Calculated properties

Task: estimate the DFT-r2SCAN result for HfTiNbN$_3$ (space group I4mm) (pressurized to 4.5 GPa).
Answer: change in volume -1.554 %

Q: What does HSE06+D3 give for carbon dioxide (space group P4$_2$/mnm) (pressurized to 6 GPa)?
A: The change in volume is -26.41 %.

Task: estimate the DFT-r2SCAN result for ordered In$_{0.5}$Al$_{0.5}$N (space group R$\bar{3}$m) (pressurized to 3 GPa).
Answer: change in volume -1.293 %

Q: What does DFT-r2SCAN give for La$_2$PdCuGe$_2$ (space group P$\bar{6}$m2) (pressurized to 1.5 GPa)?
A: The change in volume is -1.706 %.

Q: What does DFT-r2SCAN give for Au$_2$CuSbSe$_4$ (space group I$\bar{4}$2m) (pressurized to 0.5 GPa)?
A: The change in volume is -0.786 %.

Q: What does DFT-HSE06 give for SrRuTeO6 (space group P312) (at 10 GPa)?
A: The change in volume is -8.553 %.

Task: estimate the DFT-HSE06 result for Cs$_2$YbCl$_4$ (space group I4/mmm) (pressurized to 1.5 GPa).
Answer: change in volume -6.840 %

Task: estimate the DFT-PBEsol result for rhombohedral barium titanate (space group R3m) (pressurized to 16 GPa).
Answer: change in volume -8.411 %